Calculated properties

r²SCAN+rVV10 gives adsorbed XeF2 on bare Co(0001) (coverage 1.19 per nm², reacted: split into Xe (unbound) and 2 × F (on Co), 2 Xe-F bonds opened) a net Bader charge on the adsorbate's original atoms of -1.40 e, a work function change on adsorption of -0.16 eV and a magnitude of the adsorbate's Hirshfeld spin moment of 0.20 μB.
r²SCAN+rVV10 predicts that adsorbed SiH3 on bare Rh(111) (coverage 1.01 per nm², reacted: split into SiH (on Rh) and 2 × H (on Rh), 2 Si-H bonds opened) has a net Bader charge on the adsorbate's original atoms of 0.74 e, a work function change on adsorption of -0.16 eV and a magnitude of the adsorbate's Hirshfeld spin moment of 0.00 μB.
r²SCAN+rVV10 gives ZnMe2 adsorbed on Ir(111), with a quarter layer of O in fcc hollows (2×2) (coverage 0.98 per nm², reacted: split into ZnCH3 (on Ir) and CH3 (on Ir), 1 Zn-C bond opened) a net Bader charge on the adsorbate's original atoms of 0.32 e and a work function change on adsorption of -0.26 eV.
r²SCAN+rVV10 gives adsorbed XeF2 on bare Ru(0001) (coverage 0.99 per nm², reacted: split into Xe (on Ru) and 2 × F (on Ru), 2 Xe-F bonds opened) a net Bader charge on the adsorbate's original atoms of -1.27 e and a work function change on adsorption of -0.34 eV.